Simulation summary

Compound; Space group; System; Functional; Remark; Result
TiC; Fm-3m; dissolved In, rich limits set by the pure elements or spontaneous vacancies, ignoring other compounds; r2SCAN; this method missed its lab check; "equilibrium activation energy of diffusion by C vacancies, from its most stable site (Ti-rich) 3.01 eV; equilibrium activation energy of diffusion by C vacancies, from its most stable site (C-rich) 5.31 eV"
HfC; Fm-3m; dissolved Ni, rich limits set by the pure elements or spontaneous vacancies, ignoring other compounds; r2SCAN; this method missed its lab check; "equilibrium activation energy of diffusion by C vacancies, from its most stable site (Hf-rich) 3.01 eV; equilibrium activation energy of diffusion by C vacancies, from its most stable site (C-rich) 4.46 eV"
MoC; P-6m2, no. 187; Au impurity, chemical potentials bounded by the elemental phases or spontaneous vacancy formation, competing compounds not considered; RPBE on r2SCAN geometries; "the same calculation in r2SCAN missed its lab check; this route is in doubt"; "equilibrium activation energy of diffusion by C vacancies, from its most stable site (Mo-rich) 6.70 eV; equilibrium activation energy of diffusion by C vacancies, from its most stable site (C-rich) 7.80 eV"
ZrC; Fm-3m; dissolved Bi, rich limits set by the pure elements or spontaneous vacancies, ignoring other compounds; PBEsol on r2SCAN geometries; the same calculation in r2SCAN missed its lab check; "equilibrium activation energy of diffusion by C vacancies, from its most stable site (Zr-rich) 3.34 eV; equilibrium activation energy of diffusion by C vacancies, from its most stable site (C-rich) 4.99 eV"